DFT results

Task: estimate the optB88-vdW result for the Y-Cu-In compound YCuIn (space group P-62m, No. 189).
Answer: formation energy -0.43 eV/atom

Q: What does r2SCAN give for PbCdSn2Te4 (space group C2/m)?
A: The formation energy is -0.35 eV/atom.

Task: estimate the r2SCAN result for HgZnSeTe (space group P3m1).
Answer: formation energy -0.41 eV/atom

Task: estimate the MACE-MPA-0 (machine-learned potential) result for Ge2Mn2STe3 (space group R3m, No. 160) (remark: not the ground state).
Answer: formation energy -0.15 eV/atom

Task: estimate the HSE06 result for the lanthanum indium selenide LaInSe2 (space group Pmn21, No. 31).
Answer: formation energy -1.52 eV/atom

Q: What does PET-OMat-S (machine-learned potential) give for kesterite CdCu2GeSe4 (space group I-4, No. 82)?
A: The formation energy is -0.33 eV/atom.

Q: What does PBEsol give for Al2AsGaP2 (space group I-4m2, No. 119)?
A: The formation energy is -0.47 eV/atom.

Task: estimate the MACE-MPA-0 (machine-learned potential) result for the cesium rubidium thallium bromide CsRb3TlBr5 (space group P1, No. 1).
Answer: formation energy -1.72 eV/atom

Q: What does MS-PBEl give for the Au-In compound Au2In (space group Fd-3m, No. 227)?
A: The formation energy is -0.08 eV/atom.

Task: estimate the LDA result for Ga3Al3P2As4 (space group P3m1) (remark: doubtful: it includes the strain energy of another functional's geometry).
Answer: formation energy -0.41 eV/atom

Task: estimate the PET-OMat-S (machine-learned potential) result for Ag4Au4BaCa2Sr (space group C2/m, No. 12).
Answer: formation energy -0.54 eV/atom

Task: estimate the SCAN result for the Ni-Cu-Sn compound Ni2CuSn (space group I4/mmm, No. 139) (remark: doubtful: it includes the strain energy of another functional's geometry).
Answer: formation energy -0.10 eV/atom